First-principles data

When SrRhGa in P4/nmm, tetragonal is calculated with DFT (r2SCAN) (remark: without LO-TO splitting), the highest Γ-point phonon frequency is 228 cm-1.

When Sc2HfO in P63/mmc is calculated with DFT (r2SCAN), the ρ_ab (phonon-limited, 300 K) is 128.9 uOhm cm, the phonon-limited resistivity along the c axis at 300 K is 48.69 uOhm cm, the total EPC strength λ is 0.835 and the electron mean free path at 300 K is 2.207 nm.